Calculated properties

[HSE06 on r2SCAN geometries] amorphous In-Ga-O with In:Ga = 1:1, O atom (bonded to 3 In and 1 Ga; 2.97 Å from the defect) at an O vacancy (charge 0; the missing O was bonded to 1 In and 2 Ga; nearest metals Ga at 1.4 Å, Ga at 1.6 Å, In at 2.6 Å, In at 3.8 Å and In at 3.9 Å) (remark: such values missed their lab check; a learned potential made the glass): ¹⁷O quadrupolar coupling constant C_Q = 2.49 MHz
[LAK on r2SCAN geometries] amorphous Ga-Zn-O with Ga:Zn = 1:5, O atom (bonded to 4 Zn; 2.65 Å from the defect) at interstitial H (charge +1; as a hydroxyl; nearest metals Zn at 2.4 Å, Zn at 2.6 Å, Zn at 2.6 Å, Zn at 3.0 Å and Ga at 3.0 Å) (remark: such values missed their lab check; a learned potential made the glass): ¹⁷O quadrupolar coupling constant C_Q = 2.84 MHz
[r2SCAN with semicore states] amorphous In-Ga-Zn oxide (In:Ga:Zn = 4:2:3), O atom (bonded to 2 In and 1 Zn at 1.86 to 2.05 Å), defect-free, quenched sample 6 (remark: such values missed their lab check; a learned potential made the glass): ¹⁷O quadrupolar coupling constant C_Q = 5.51 MHz
[HSE06 on r2SCAN geometries] non-crystalline In–Ga–Zn oxide with [In]:[Ga]:[Zn] = 1:4:1, O atom (bonded to 3 Ga; 2.76 Å from the defect) at interstitial H (charge -1; as H on metal; nearest metals Ga at 1.6 Å, Ga at 2.5 Å, In at 2.7 Å, Ga at 2.9 Å and Ga at 3.4 Å) (remark: such values missed their lab check; a learned potential made the glass; usually not the lowest form at this charge): ¹⁷O quadrupolar coupling constant C_Q = 5.01 MHz
[HSE06 on r2SCAN geometries] non-crystalline In–Ga–Zn oxide with [In]:[Ga]:[Zn] = 2:3:1, O atom (bonded to 1 In, 2 Ga and 1 Zn at 1.82 to 2.29 Å), non-defective cell, melt-quench realization 2 (remark: such values missed their lab check; a learned potential made the glass): ¹⁷O quadrupolar coupling constant C_Q = -3.82 MHz
[r2SCAN with semicore states] non-crystalline In–Ga–Zn oxide with [In]:[Ga]:[Zn] = 1:3:2, O atom (bonded to 3 Ga at 1.85 to 1.97 Å), non-defective cell, melt-quench realization 3 (remark: such values missed their lab check; a learned potential made the glass): ¹⁷O quadrupolar coupling constant C_Q = 5.59 MHz
[HSE06 on r2SCAN geometries] non-crystalline In–Ga–Zn oxide with [In]:[Ga]:[Zn] = 1:3:6, O atom (bonded to 2 Ga and 1 Zn at 1.84 to 1.95 Å), non-defective cell, melt-quench realization 2 (remark: such values missed their lab check; a learned potential made the glass): ¹⁷O quadrupolar coupling constant C_Q = 4.95 MHz
[HSE06 on r2SCAN geometries] amorphous InGaZnO4 quenched at 270 K/ps, O atom (bonded to 1 In, 1 Ga and 2 Zn at 1.91 to 2.23 Å), non-defective cell, melt-quench realization 4 (remark: such values missed their lab check; a learned potential made the glass): ¹⁷O quadrupolar coupling constant C_Q = -1.76 MHz